{"formula": "Zn₃HgCdTe₅", "sg": "Cm", "case": "(010) slab, 8.8 Å thick", "xc": "HSE06", "average nearest-neighbor distance [Å]": 2.653, "geometric slab thickness excluding atomic radii [Å]": 7.295, "minimum nearest-neighbour distance [Å]": 2.600}
{"formula": "Cu₂Ba₂O₃", "sg": "C2/m", "xc": "r2SCAN+D4", "electron effective mass [m_e]": 0.93}
{"formula": "β-NaFeO2-type MgSiN₂", "lab value": "band gap = 5.6 eV (X-ray emission and absorption)", "xc": "HSE03", "computed largest Eg near the Fermi energy [eV]": 5.310, "computed electronic gap between occupied and empty levels [eV]": 5.310}
{"formula": "Al₂Ag₂Co", "sg": "R3m", "case": "substitutional platinum impurity at the cobalt site (PtCo), substitution level 1/7", "xc": "r2SCAN", "ΔE_sub [eV]": -1.53}
{"formula": "Mg2Sc3Hf", "sg": "P4/mmm", "case": "Cu substituting for Mg, 1 in 8", "xc": "PBEsol", "ΔE_sub [eV]": 0.22}
{"formula": "Pt₃TiS₈", "sg": "P3̄m1", "xc": "TASK", "computed largest Eg near the Fermi energy [eV]": 0.405, "computed electronic gap between occupied and empty levels [eV]": 0.405}
{"formula": "Pt₂Te", "sg": "C2/m", "xc": "r2SCAN", "electronic DOS in a window of about ±0.4 eV centered on the Fermi energy [states/eV per atom]": 0.429}
{"formula": "Mo₂Te₂SeS", "case": "freestanding sheet", "xc": "TASK", "computed band gap [eV]": 1.50}